{"compound": "LiBiMo2O8", "space_group": "I-4", "method": "r2SCAN meta-GGA", "closest Mo–O contact distance [Å]": 1.78, "closest Li–O contact distance [Å]": 2.42, "closest Bi–O contact distance [Å]": 2.43}
{"compound": "BaCa2Zn4", "space_group": "Immm", "method": "r2SCAN meta-GGA", "distance between nearest zinc atoms [Å]": 2.56, "closest Ca–Zn contact distance [Å]": 3.14, "closest Ba–Zn contact distance [Å]": 3.45}
{"compound": "GaHf₂C", "space_group": "R-3m, No. 166", "method": "r2SCAN meta-GGA", "closest Hf–C contact distance [Å]": 2.27, "closest Hf–Ga contact distance [Å]": 2.91}
{"compound": "Ba₆AsS₂I₃", "space_group": "C2/m, No. 12", "method": "r2SCAN+rVV10", "closest Ba–S contact distance [Å]": 3.16, "closest Ba–As contact distance [Å]": 3.19, "closest Ba–I contact distance [Å]": 3.55}
{"compound": "MnCdH₂Cl₈", "space_group": "C2/m, No. 12", "method": "r2SCAN+U+rVV10", "closest H–Cl contact distance [Å]": 1.35, "closest Mn–Cl contact distance [Å]": 2.27, "closest Cd–Cl contact distance [Å]": 2.59}
{"compound": "TaCu₂RbSe₄", "space_group": "Ama2, No. 40", "method": "r2SCAN+rVV10", "closest Ta–Se contact distance [Å]": 2.40, "closest Cu–Se contact distance [Å]": 2.42, "closest Rb–Se contact distance [Å]": 3.49}
{"compound": "ThTcAl", "space_group": "Pnma", "method": "r2SCAN meta-GGA", "closest Tc–Al contact distance [Å]": 2.63, "closest Th–Tc contact distance [Å]": 2.71}
{"compound": "RhSb₃S₈", "space_group": "R-3m, No. 166", "method": "r2SCAN+rVV10", "closest Rh–S contact distance [Å]": 2.40, "closest Sb–S contact distance [Å]": 2.59}
{"compound": "RuAg₆Cl₁₂", "space_group": "R-3, No. 148", "method": "r2SCAN+rVV10", "closest Ru–Cl contact distance [Å]": 2.32, "closest Ag–Cl contact distance [Å]": 2.48}
{"compound": "Cs₃SbCl₇", "space_group": "P4/mbm, No. 127", "method": "r2SCAN+rVV10", "closest Sb–Cl contact distance [Å]": 2.50, "closest Cs–Cl contact distance [Å]": 3.41}
{"compound": "Cd5GeCl12", "space_group": "C2/m", "method": "r2SCAN+rVV10", "closest Cd–Cl contact distance [Å]": 2.64, "closest Ge–Cl contact distance [Å]": 2.68}
{"compound": "CdTl₃Li₃Cl₈", "space_group": "R-3m, No. 166", "method": "r2SCAN+rVV10", "closest Li–Cl contact distance [Å]": 2.59, "closest Cd–Cl contact distance [Å]": 2.64, "closest Tl–Cl contact distance [Å]": 3.15}
{"compound": "In₅HfSc₄", "space_group": "P4/mmm, No. 123", "method": "r2SCAN meta-GGA", "closest Hf–In contact distance [Å]": 3.12, "closest Sc–In contact distance [Å]": 3.13}
{"compound": "SnRh₆W", "space_group": "P4/mmm, No. 123", "method": "r2SCAN meta-GGA", "distance between nearest rhodium atoms [Å]": 2.67, "closest W–Rh contact distance [Å]": 2.67, "closest Rh–Sn contact distance [Å]": 2.74}
{"compound": "Hf4Rh5Ir", "space_group": "C2/m", "method": "r2SCAN meta-GGA", "closest Hf–Rh contact distance [Å]": 2.66, "closest Hf–Ir contact distance [Å]": 2.73}
{"compound": "Cs₃Ge₂Br₃Cl₄", "space_group": "Imm2, No. 44", "method": "r2SCAN+rVV10", "closest Ge–Cl contact distance [Å]": 2.37, "closest Ge–Br contact distance [Å]": 2.74, "closest Cs–Cl contact distance [Å]": 3.42, "closest Cs–Br contact distance [Å]": 3.59}